clean Ge(100) surface in the p(2×2) buckled-dimer reconstruction, etch step CF4(g) → CF3 (on 1 Ge) + F (on 1 Ge) (CF4 breaking its C-F bond), lateral cell area of 1.28 nm² / RPBE//r2SCAN+rVV10 (remark: not checked against measurements) / overall reaction energy of the same dissociative step from non-interacting reactants to the most stable final state found (which may not be bonded as written) -1.05 eV